First-principles data

[r2SCAN+rVV10] porous organosilicate glass (SiCOH) with two methyl groups to three Si (modelled as Si27C18O45H54), reaction Si-CH3 + H2 → Si-H + CH4 of one molecule with one Si-CH3 bond, at one 1.84 Å bond picked as typical, with the attacked Si bonded to 3 O and 1 C, and the leaving C to 3 H and 1 Si at angles of 111°, 111° and 112° to the bond, with the molecule beside it, before it reacts (remark: the glass is a bond-switching model): atoms-in-molecules (AIM) charge on the Si undergoing attack = 3.17 e, Bader charge q(C) of the leaving atom = -0.72 e, QTAIM charge of the molecule's attacking H atom = 0.00 e, AIM charge on the hydrogen atom being transferred = 0.00 e
[r2SCAN+rVV10] amorphous SiO2, reaction Si-O + H2S → Si-SH + H-O of one molecule with one Si-O bond, at one 1.62 Å bond picked as typical, with the attacked Si bonded to 4 O, and the leaving O to 2 Si at an angle of 128° to the bond, in the product (remark: a learned potential made the glass): atoms-in-molecules (AIM) charge on the Si undergoing attack = 3.13 e, Bader charge q(O) of the leaving atom = -1.47 e, Bader charge of the sulfur from the molecule = -0.68 e, AIM charge on the hydrogen atom being transferred = 0.66 e